First-principles data

* non-crystalline Ga-Zn oxide of metal composition Ga:Zn = 2:1, Ga atom (bonded to 4 O; 1.74 Å from the defect) at an O vacancy with one H 3.4 Å away (charge +1; as H on metal; the missing O was bonded to 2 Ga and 1 Zn; the metals nearest to the vacant site are Ga at 1.7 Å, Ga at 2.0 Å, Zn at 2.1 Å, Ga at 3.3 Å and Zn at 3.4 Å): DFT-r2SCAN (remark: such values missed their lab check; a learned potential made the glass) gallium-71 quadrupolar coupling C_Q -21.3 MHz, η_Q 0.70
* amorphous phase of In-Ga-Zn-O with 1:4:1 cation stoichiometry, Ga atom (bonded to 4 O at 1.82 to 1.87 Å), quenched structure 5, no defects: LAK on r2SCAN geometries (remark: such values missed their lab check; a learned potential made the glass) gallium-71 quadrupolar coupling C_Q 20.6 MHz
* amorphous Ga-Zn oxide (Ga:Zn = 5:1), Ga atom (bonded to 4 O; 2.49 Å from the defect) at interstitial H (charge +1; as a hydroxyl; nearest metals Ga at 2.4 Å, Ga at 2.5 Å, Ga at 2.9 Å, Ga at 3.1 Å and Zn at 3.3 Å): DFT-r2SCAN (remark: such values missed their lab check; a learned potential made the glass) gallium-71 quadrupolar coupling C_Q -20.8 MHz, η_Q 0.24
* non-crystalline In-Ga oxide of metal composition In:Ga = 1:5, Ga atom (bonded to 4 O; 3.30 Å from the defect) at interstitial H (charge +1; as a hydroxyl; nearest metals Ga at 2.3 Å, In at 2.6 Å, Ga at 2.7 Å, In at 2.9 Å and In at 2.9 Å): HSE06 on r2SCAN geometries (remark: such values missed their lab check; a learned potential made the glass; the sign means little, as η is near 1) gallium-71 quadrupolar coupling C_Q 18.0 MHz
* non-crystalline In-Ga oxide of metal composition In:Ga = 1:2, Ga atom (bonded to 4 O; 3.99 Å from the defect) at interstitial H (charge -1; as a hydroxyl; nearest metals Ga at 2.4 Å, In at 2.6 Å, Ga at 2.7 Å, Ga at 2.8 Å and Ga at 3.1 Å): DFT-r2SCAN (remark: such values missed their lab check; a learned potential made the glass; metals trap two of the electrons, and in HSE06 such forms are almost never as stable as charge +1; includes a lasting rearrangement of the glass) gallium-71 quadrupolar coupling C_Q 22.9 MHz, η_Q 0.83
* amorphous Ga2O3, Ga atom (with a share of the trapped electrons; neighbours O at 1.88, 1.97, 1.97 and 2.19 Å; nearest metal Ga at 2.41 Å; 3.28 Å from the defect) at interstitial H (charge -1; as a hydroxyl; nearest metals Ga at 2.4 Å, Ga at 2.5 Å, Ga at 2.7 Å, Ga at 3.3 Å and Ga at 3.3 Å): LAK on r2SCAN geometries (remark: such values missed their lab check; a learned potential made the glass; metals trap two of the electrons; includes a lasting rearrangement of the glass) gallium-71 quadrupolar coupling C_Q -28.9 MHz, η_Q 0.36